Crystal & Space group & Theory & Hydrogenic donor radius [Å] & ε_static (point-charge screening) \\
\hline
tetragonal Ba2S3 & I41md & r2SCAN+rVV10 & 4.2 & 12.7 \\